Computed values

Within hybrid DFT (HSE06), Li₂VO₂N [Cmc2₁, #36] is found to have a computed Eg^dir of 3.59 eV.

Within a learned potential, on a structure that the potential relaxed and DFT didn't, SrCdSn₂ [P4/nmm, #129] is found to have an equilibrium volume V0 from ML force field relaxation only (no DFT relaxation) of 27.66 Å3/atom, a MLIP formation energy (MLIP-relaxed structure, no DFT relaxation) of -0.361 eV atom⁻¹ and an energy relative to competing phases from a machine-learning potential, on a geometry optimized with the potential but not with DFT of 95 meV per atom.

Within r2SCAN+rVV10, CsZnScS₃ [Cmcm, #63] is found to have an enthalpy of formation of -1.70 eV atom⁻¹.

Within DFT (r2SCAN), Zr₂InH₂ [I4/mmm, #139] is found to have a 300 K resistivity of 8-nm-wide square nanowires calculated with the r²SCAN functional of 53.7 μΩ-cm.